Calculated properties

Calculations on hexagonal C40 TiSi₂ with vdW-DF2 yield a calculated E_gap of 0.00 eV. Experiment gives TiSi2 (ε) a band gap of 0 eV (metallic, no gap). With PET-OMat-S (machine-learned potential), we obtain for BaPb4TeS4 (Imm2) an enthalpy of formation of -0.80 eV atom⁻¹. With BEEF-vdW, we obtain for a (100)-oriented surface of Ti₂Ag (#139) (4.4 Å thick film) a work function of 3.86 eV. Calculations on silver at the platinum position (Ag(Pt)) in Y₂Pt (#62) (substituted fraction x = 1/8) with r2SCAN+SOC yield a density of states N(E) averaged over approximately EF ± 0.4 eV of 0.891 states/eV per atom. Calculations on La₂Cu₂SO₃ (#166) with DFT (PBEsol) (remark: doubtful: the cell and its end members may not have kept one structure) yield an energy of mixing ΔE_mix (reference states: LaCuO₂ and LaCuS₂, both in space group R3̄m) of 298.3 meV atom⁻¹. With DFT-LDA, we obtain for neutral aluminum on the gallium site (Al(Ga)) (site 4 of 5) in Ga₅AlSb₆ (#6) (24 atoms per supercell, pure elements as reference) (remark: doubtful: it includes the strain energy of another functional's geometry) an E_f of -0.10 eV. Calculations on the (100) surface of SrZnOTe (Cmc21) (4.2 Å film) with r2SCAN+rVV10 (remark: doubtful: it includes the strain energy of another functional's geometry) yield an E_surf of 0.63 J m⁻². With r2SCAN meta-GGA, we obtain for nitrogen at the oxygen position (N(O)) (site 1 of 3) in Mn₃TeO₈ (#12) (with 12.5% nitrogen) (remark: not the ground state) a density of states N(E) averaged over approximately EF ± 0.4 eV of 0.114 states/eV per atom, a spin polarization around the Fermi energy of 91.72 %, a total spin moment per cell of 10 Bohr magnetons and a maximum spin magnetic moment on a single atom of 3.297 Bohr magnetons. With DFT (PBEsol), we obtain for a (001)-oriented surface of NaReF₆ (#225) (8.4 Å thick film) a net magnetic moment μ of 0.25 Bohr magnetons per atom. With optB88-vdW, we obtain for a (110)-oriented surface of TiHfCN (#123) (6.6 Å thick film) (remark: doubtful: it includes the strain energy of another functional's geometry) an E_surf of 1.84 J m⁻². With HSE06 hybrid DFT, we obtain for a (112̄0)-oriented surface of MgSc₂Pd₄Sn (#166) (9.1 Å thick film) a density of states N(E) averaged over approximately EF ± 0.2 eV of 0.365 states/eV per atom. With rev-vdW-DF2, we obtain for Fe substituting for Ni in VRuNiGa (I-4m2) (1 in 8) a density of states N(E) averaged over approximately EF ± 0.4 eV of 0.788 states/eV per atom, a spin polarization around the Fermi energy of -0.91 %, a total spin moment per cell of 0.652 Bohr magnetons and a maximum spin magnetic moment on a single atom of 0.969 Bohr magnetons.